Bi2Sc3Se (#12), Se-site P, substituted fraction x = 1/6 by PBEsol => electronic DOS in a window of about ±0.4 eV centered on the Fermi energy 0.438 states/eV per atom
Co2WSi2 (I4/mmm), Nb substituting for W, 1 in 5 by BEEF-vdW (remark: doubtful: the average over energy may be far from the value at the Fermi level itself, and can even change the other way) => electronic DOS in a window of about ±0.4 eV centered on the Fermi energy 0.675 states/eV per atom
La2Ir3AgSb4 (C222), Sn substituting for Sb (site 3 of 3), 1 in 12 by r²SCAN => electronic DOS in a window of about ±0.4 eV centered on the Fermi energy 0.460 states/eV per atom
Mg2PdSc (#63), Sc-site Ti, substituted fraction x = 1/6 by LAK => electronic DOS in a window of about ±0.4 eV centered on the Fermi energy 0.634 states/eV per atom